Calculated properties

Formula; Symmetry; Case; Method; Harmonic mean of the directional hole effective masses [m₀]; Total energy per atom referenced to zero strain [meV/atom]; Shear stress component [GPa]
orthorhombic ordered W0.25Mo0.75Te2; Imm2, No. 44; [001]–[010] shear strain: +4.5%; rev-vdW-DF2; 1.511; 3.193; 0.832